Calculated properties

| Formula | Space group | Case | Method | Remark | Result |
|---|---|---|---|---|---|
| rhombohedral Mg$_2$LaAu$_4$Zn(10$\bar{1}$0) slab | R$\bar{3}$m, rhombohedral | 6.5 Å thick layer | DFT (PBEsol) | - | density of states within about 0.2 eV of the Fermi level 0.413 states/eV per atom |
| Mg3Cd3S2Se4 | P3m1 | Sb substituting for Cd (next to 3 S and 1 Se), 1 in 12 | HSE06 hybrid DFT | doubtful: it includes the strain energy of another functional's geometry | substitution energy 2.90 eV |
| monoclinic Fe$_5$Co$_6$In | C2/m, monoclinic | - | r2SCAN meta-GGA | - | lattice constant a 7.086 Å; lattice constant b 12.22 Å; lattice constant c 4.069 Å; density 8.598 g/cm³; mean distance to the nearest neighbour 2.435 Å; mean distance from In to its 14 nearest neighbours 2.712 Å |
| rhombohedral Y$_2$Rh$_3$Au | R$\bar{3}$m, rhombohedral | - | v2-sregTM | - | density of states within about 0.4 eV of the Fermi level 0.794 states/eV per atom |
| monoclinic La$_6$PdPt$_3$Ge$_4$ | C2, monoclinic | - | DFT (PBEsol) | - | density of states within about 0.4 eV of the Fermi level 0.863 states/eV per atom; energy of mixing from La3Pd2Ge2 and La3Pt2Ge2 in the Immm structure -0.101 meV/atom |
| orthorhombic Ti$_3$RePd$_{10}$Cu$_2$ | Pmmm, orthorhombic | - | BEEF-vdW | doubtful: it includes the strain energy of another functional's geometry | energy of mixing from Ti2Pd5Cu and Re2Pd5Cu in the I4/mmm structure -3.671 meV/atom |
| trigonal Ti$_3$Ta$_2$NbRu$_6$ | P$\bar{3}$m1, trigonal | neutral tantalum on the ruthenium site (next to 4 Ta and 4 Ti), 36-atom supercell, referenced to the pure elements | rev-vdW-DF2 | doubtful: it includes the strain energy of another functional's geometry | formation energy 0.38 eV |
| monoclinic Ta$_2$ZnBr$_5$Cl | Cm, monoclinic | - | r2SCAN+D3(BJ) | - | energy of mixing from Ta2ZnBr6 and Ta2ZnCl6 in the C2/m structure 9.330 meV/atom |
| tetragonal Sc$_3$RhCo$_2$ | P4/mmm, tetragonal | - | DFT (PBEsol) | - | bulk modulus 136 GPa |
| Sn2GeSi3N8 | R3m | Ce substituting for Sn (4-fold site), 1 in 4 | r2SCAN+rVV10 | doubtful: it includes the strain energy of another functional's geometry | substitution energy -1.68 eV |
| trigonal Ca$_2$LaSe$_3$ | P$\bar{3}$m1, trigonal | - | AM05 | - | density of states within about 0.4 eV of the Fermi level 0.296 states/eV per atom |
| hexagonal IrAl$_3$ | P6$_3$/mmc, hexagonal | lead dopant on an aluminum site (3-fold site), 16.7% Pb-doped | mTASK | - | density of states within about 0.4 eV of the Fermi level 0.251 states/eV per atom |